{"compound": "RbLa₂Te₃", "space_group": "P3̄m1", "method": "DFT (r2SCAN)", "magnetic moment [μB per atom]": 0.00}
{"compound": "BiAsO4", "space_group": "I41/amd", "method": "DFT (r2SCAN)", "ΔEf [eV/atom]": -1.41, "measured": "BiAsO4 (phase not stated): formation enthalpy = -795.21 kJ/mol (298.15 K)"}